* cubic GaAs, sulfur-hydrogen pair (S_As–Hᵢ), N↑ − N↓ equivalent to 0 μB at q = +2 and 1 μB at q = +1, higher-lying local minimum at q = +1: r2SCAN + one-dimensional multiphonon theory with HSE06 coupling (remark: one charge is never the lowest (negative U); the pair isn't bound at some charges; from an extrapolated curve; such values missed their lab check badly, and real capture can be far faster) σn (direct multiphonon, 300 K, q = +2) 2.8e-13 cm²
* OH⁻-driven aqueous cleavage of the Si-N bond in the Si-rich SiN_x model cluster Si(SiH₃)₂(NH₂)-NHSiH₃, microsolvated by 3 extra waters, 1 mol/L etchant, associative route: ωB97M-V/C-PCM//B3LYP-D4 (remark: this method missed its lab check; ωB97M-V's Si-N barriers are far below those from measured etch rates) Δ‡G at 25 °C (greatest increase from the reactants or any preceding local minimum) 48.3 kJ mol⁻¹, per-bond log10 TST rate (rate in s⁻¹) for 1 M etchant at T = 25 °C 4.3